First-principles data

compound & space group & case & method & remark & result \\
\hline
AlCl3 on an a-Al2O3 slab with a surface density of 7.2 F per nm² & - & coverage 0.90 × 10¹⁴ cm⁻², molecular state & RPBE-D3//r2SCAN+rVV10 & not checked against measurements; one small patch, and a learned potential made the glass; the surface is metastable, as it has a lower form; a bond of the surface opens & adsorption energy E_ads, with ½ E(Al2Cl6) as the adsorbate reference -1.10 eV \\
the gas-phase reaction MoOF4 + SiF(OSiH3)3 → Mo(OSi(OSiH3)3)F5 & - & second reactant: a molecular model of a fluoride; surface modeled: silica & ωB97M-V//ωB97X-D3(BJ) (ωB97X-V for some structures) & - & Eckart tunneling correction factor for the highest transition state at 100 °C 1; Eckart tunneling correction factor for the highest transition state at 200 °C 1; Eckart tunneling correction factor for the highest transition state at 300 °C 1; Eckart tunneling correction factor for the highest transition state at 400 °C 1 \\
wurtzite beryllium oxide & - & As on the O site & r2SCAN with HSE06 band edges & this method missed its lab check on levels & zero-phonon line (ZPL) for hole capture at q = -1 4.82 eV; Franck–Condon shift for hole capture at charge -1 1.12 eV; average phonon energy ⟨ħω⟩ for hole trapping at a defect of charge -1 111 meV; lower-bound Huang-Rhys factor for capture of a hole by the defect with charge -1 10.2; classical activation barrier to radiationless hole capture at a centre of charge -1 3.05 eV; emission FWHM at room temperature for hole capture in charge state -1 0.84 eV \\
aqueous-phase reaction of SiH3-OH with F⁻ that breaks the Si–O bond & - & extra explicit waters: 3, etchant: 1 M, mechanism: associative & PBE0-D3(BJ)/SMD//B3LYP-D4 & this method missed its lab check; no saddle was found, so a constrained structure stands in for it & ΔG(TS2, Si–O cleavage + H transfer) vs. separated reactants at 25 °C 80.8 kJ/mol \\
SiClF2 adspecies on the Si termination of NiSi2(111) & - & - & rev-vdW-DF2 & this method missed its lab check & formation energy referenced to gas-phase HF, SiH4, HCl and H2 -4.01 eV \\
hydroxylated monoclinic HfO2(001), with 7.6 bridging OH per nm², after replacing 7.6 OH per nm² by F & - & reaction OH(surface) + 1/2 F2(g) → F(surface) + 1/2 O2(g) + 1/2 H2(g), 1.05 nm² cell & HSE06//r2SCAN+rVV10 & not checked against measurements & avg. reaction energy, zero to current coverage -0.69 eV \\
Pca2₁ ZrO2 with 3.12% Be on cation sites, compensated by vacancies on 1.56% of O sites & - & coherently strained (001) film, +2% biaxial, disorder represented by one Zr31BeO63 quasirandom cell, single ferroelectric domain, 1-axis long, 3-axis parallel to the fluorite-referenced polarization & LDA & not checked against measurements & piezoelectric coefficient e33 -2.74 C/m2; piezoelectric coefficient e31 -2.04 C/m2; piezoelectric coefficient e32 -2.05 C/m2; piezoelectric coefficient e15 -0.10 C/m2; piezoelectric coefficient e24 0.61 C/m2 \\
Lu5Ge3C & P63/mcm & r2SCAN structure & LAK + Boltzmann transport with a constant mean free path & the same calculation in r2SCAN missed its lab check; so anisotropic that a polycrystal's value can lie far from the mean & ordinary Hall coefficient for B ∥ a and ω_cτ ≪ 1 at 295 K (R_H < 0 for electrons) 11.0 ×10⁻¹⁰ m³/C; ordinary weak-field Hall coefficient at 295 K with the field along the c axis (negative for electron-like carriers) -15.6 ×10⁻¹⁰ m³/C; ordinary R_H at 295 K (low-field limit, directional average, negative if electron-like) 2.12 ×10⁻¹⁰ m³/C \\
a-In-Zn-O (cation ratio In:Zn = 1:1) & - & O atom (bonded to 3 In at 2.07 to 2.15 Å), quenched structure 3, no defects & r2SCAN & such values missed their lab check; a learned potential made the glass & ¹⁷O quadrupole coupling C_Q (eQV_zz/h) 2.67 MHz; asymmetry parameter η of the electric field gradient tensor 0.38 \\
a shorted capacitor of tetragonal (P4mm) PbTiO3 (001) between Pt(001) electrodes & - & 17 cation planes thick, ending in PbO, fcc Pt strained to fit the film, abrupt single-domain model, with Ca in place of all the outermost cations at its top interface, polarized away from the top interface & PBEsol on r2SCAN+rVV10 geometries & not checked against measurements & change in the top electron barrier on going from the stoichiometric to the off-stoichiometric interface 0.17 eV \\
a-Ga-Zn-O (cation ratio Ga:Zn = 1:1) & - & O atom (neighbours Ga at 1.79 Å (which has 3 O), Zn at 1.89 Å (4 O), Zn at 1.91 Å (5 O); 2.78 Å from the defect) at an O vacancy (charge +1; the missing O was bonded to 2 Ga and 1 Zn; nearest metals Ga at 1.7 Å, Ga at 1.9 Å, Zn at 2.6 Å, Zn at 2.8 Å and Ga at 3.3 Å) & r2SCAN & a learned potential made the glass; it may ionize in a larger cell; this form is never the stable one in HSE06 & s-projected atomic spin population (PAW sphere) 0.005 electrons; p-electron spin moment of the atom within its PAW sphere 0.045 electrons \\
heavily antimony-doped SnO2 (P42/mnm) with 3.12% tin-site substitution (8.6×10²⁰ cm⁻³) & - & periodic dopants in the neutral charge state, lattice vectors of the r2SCAN-relaxed undoped host, spin-orbit effects omitted & r2SCAN & the same calculation in HSE06 missed its lab check & optical effective mass along the c axis (undoped host, rigid bands, same electron concentration) 0.332 mₑ; optical effective mass for E ⊥ c (pure host, rigid bands, equal electron count) 0.405 mₑ \\
single gas-phase pair of neutral Rb and Nb atoms & - & lowest state identified, atoms colliding head-on, vs. initial relative kinetic energy & scalar-relativistic CCSD(T) & not checked against measurements & minimum internuclear distance at a collision energy of 10 eV 1.751 Å; minimum internuclear distance at a collision energy of 30 eV 1.478 Å; minimum internuclear distance at a collision energy of 100 eV 1.173 Å; minimum internuclear distance at a collision energy of 300 eV 0.906 Å; minimum internuclear distance at a collision energy of 1000 eV 0.642 Å; minimum internuclear distance at a collision energy of 3000 eV 0.4616 Å \\
low-density non-crystalline InGaZnO4 (mass density 4.75 g/cm³) & - & O atom (bonded to 1 Ga and 2 Zn; 3.64 Å from the defect) at interstitial H (charge -1; as a hydroxyl; nearest metals Zn at 2.5 Å, In at 2.9 Å, Ga at 3.3 Å, Ga at 3.4 Å and Zn at 3.6 Å) & HSE06 on r2SCAN geometries & such values missed their lab check; a learned potential made the glass; it may ionize in a larger cell; metals trap two of the electrons, and in HSE06 such forms are almost never as stable as charge +1 & ¹⁷O quadrupole coupling C_Q (eQV_zz/h) 5.70 MHz \\
dititanium nitride & P4_2/mnm & Si on the N site & r2SCAN & - & Si site moment, m(Si) 0.0 μ_B; V_rel 17.3 Å3; minimum Si-Ti distance 2.28 Å \\
4H-SiC & P63mc & Si on C's site next to interstitial O, 4H polytype, charge +2, on the C site with 4 Si at 1.88 to 1.90 Å, atom: O with 3 Si at 1.71 to 1.73 Å, part of the defect & r2SCAN ΔSCF & such values missed their lab check & O 1s BE shift referenced to the oxygen-on-carbon defect with charge +2 -0.80 eV; initial-state term of ΔE_B(O 1s) (reference: O on the C site, defect charge +2) -1.61 eV; final-state screening term in ΔE_B(O 1s) relative to O_C(q = +2) 0.81 eV \\
a-In–Ga–Zn–O with cation ratio In:Ga:Zn = 2:1:2 & - & O atom (bonded to 2 In and 1 Ga at 1.84 to 2.20 Å), quenched structure 3, no defects & r2SCAN & such values missed their lab check; a learned potential made the glass & ¹⁷O quadrupole coupling C_Q (eQV_zz/h) 5.73 MHz; asymmetry parameter η of the electric field gradient tensor 0.04 \\
reaction Co(acac)2* + H* → Co(acac)* + Hacac* on Co/Si-terminated CoSi(100) & - & Hacac: acetylacetone (enol), acac: acetylacetonate & rev-vdW-DF2 & DFT didn't follow the whole path & Co-O bond length in the transition state (breaking bond) 3.34 Å; O–H distance in the transition state, forming bond 1.36 Å; magnitude of the imaginary frequency at the transition state in the rigid-slab approximation 1042 cm⁻¹; q_Bader(ads) at the TS -0.85 e; zero-point energy correction to the forward activation energy -0.13 eV \\
rearranged NH2- and NH-terminated amorphous Si3N4 surface at an adsorbed HF coverage of 0.9 nm⁻² & - & 1.16 nm² supercell & r2SCAN+rVV10 & a rebuilt layer, which a real surface needn't reach; one patch of a glass that a learned potential made & number of cleaved back bonds in the supercell 2 \\
monoclinic (P21/c) Hf0.5Zr0.5O2 with Lu on 6.25% of the cation sites and compensating vacancies on 1.56% of the O sites & - & clamped to the polar phase's (111) plane at +2% biaxial strain, in its own lowest orientation, one quasi-random Hf15Zr15Lu2O63 cell & r2SCAN+rVV10 & - & mean atomic charge of Lu from Bader analysis 2.19 e; mean atomic charge of Hf from Bader analysis 2.72 e; mean atomic charge of Zr from Bader analysis 2.68 e; mean atomic charge of O from Bader analysis -1.35 e \\
clean (0001) surface of ruthenium & - & reaction Hf(NEtMe)4 → C12H31HfN4* + H* (by C-H scission; Hf(NEtMe)4 = tetrakis(ethylmethylamido)hafnium) at a full inhibitor layer of pyridine (bound by pyridine → pyridine*; 2.5 per nm²), surface cell area 1.57 nm² & optB88-vdW//r2SCAN+rVV10 & not checked against measurements; the inhibitors move aside, over an unknown barrier & E_TS − E(separated reactants) -0.24 eV; reaction barrier from the adsorbed state 0.51 eV; increase in TS energy caused by the inhibitor, relative to the uninhibited surface, each at its best site 2.39 eV; ΔE, separated reactants → adsorbed products -0.69 eV \\
C & Fd-3m & O on C's site next to interstitial C, in its lowest form at each charge & HSE06 & - & change in defect formation energy at -1.5% volumetric strain under hydrostatic deformation, charge state 0 429 meV; change in defect formation energy at +1.5% volumetric strain under hydrostatic deformation, charge state 0 -418 meV; change in defect formation energy at -2% biaxial strain in the (001) plane, most favorable orientation, charge state 0 1025 meV; change in defect formation energy at +2% biaxial strain in the (001) plane, most favorable orientation, charge state 0 -965 meV; formation energy at -1% strain under [110] uniaxial stress relative to the unstrained crystal, charge state 0, energetically most favourable orientation 39 meV; formation energy at +1% strain under [110] uniaxial stress relative to the unstrained crystal, charge state 0, energetically most favourable orientation -445 meV \\
gas-phase abstraction Si(CH3)3(N(CH3)2) + H → Si(CH2)(CH3)2(N(CH3)2) + H2 & - & - & CCSD(T)//ωB97X-D3(BJ) & - & Δ_rH(298 K) -13.7 kJ/mol \\
lanthanum- and tantalum-doped TiO2 anatase (1 La and 1 Ta in place of titanium in 16 formula units) & - & most stable configuration found, fully relaxed cell, C2 symmetry & r2SCAN+rVV10 & not checked against measurements & O-projected weight of the valence band edge 0.96; fraction of Ti character at the bottom of the conduction band 0.96 \\